Simulation summary

We ran DFT-r2SCAN on calcium magnesium silicide (CaMgSi) (P6̄2m) and found that its principal component of the electric field gradient at the calcium site is 2.39 ×10²¹ V/m², its asymmetry parameter of the electric field gradient at Ca is 0.30, its Ca quadrupolar coupling constant CQ (absolute value) is 2.36 MHz, its highest pure quadrupole resonance frequency of calcium is 0.501 MHz, its principal component of the electric field gradient at the magnesium site is 0.78 ×10²¹ V/m² and its asymmetry parameter of the electric field gradient at Mg is 0.77. When Au4 Mg1 Y3 (R3̄m) is calculated with DFT-r2SCAN, the electronic density of states at the Fermi level N(EF) is 0.45 per eV per atom. When Ag6 Br12 Ni1 (R3̄) is calculated with r²SCAN+U+rVV10, the bulk modulus B0 is 37 GPa. When PdAs2O6 (Pmna) is calculated with DFT-r2SCAN, the linear pressure coefficient of Eg is 58.8 meV/GPa, the calculated volumetric deformation potential of the energy gap is -1.14 eV, the calculated change in the smallest direct energy gap per unit volumetric strain is -1.53 eV and the hydrostatic bulk modulus is 19.4 GPa. When Ba3CuU2S9 (Cm) is calculated with r²SCAN+rVV10, the energy above the convex hull is 47 meV/atom, the atomization energy per atom is 5.14 eV per atom, the mass density is 5.42 g/cm^3 and the formation energy E_f calculated with spin–orbit coupling (SOC) is -1.787 eV per atom. When Ag6 Al1 Ba2 Mg1 (R3̄m) is calculated with DFT-r2SCAN, the hyperbolic bandwidth is 0.00 eV and the average interband contribution to Im(ε) in the 800–2500 nm range is 40. When BaP2TeO8 (R32) is calculated with DFT-r2SCAN, the average Bader charge of Ba is 1.72 e, the average Bader charge of P is 3.86 e, the average Bader charge of Te is 2.57 e and the average Bader charge of O is -1.50 e. When Al1 Cu2 Sr2 (C2/c) is calculated with DFT-r2SCAN, the unscreened plasma frequency is 2.96 eV, the RMS Fermi velocity is 3.77 ×10⁵ m/s, the electrical resistivity times electron MFP is 23.4 ×10⁻¹⁶ Ω m², the lowest plasma frequency ωp is 2.31 eV, the maximum plasma energy ħω_p is 3.90 eV and the ρ × λ (best axis) is 14.2 ×10⁻¹⁶ Ω m².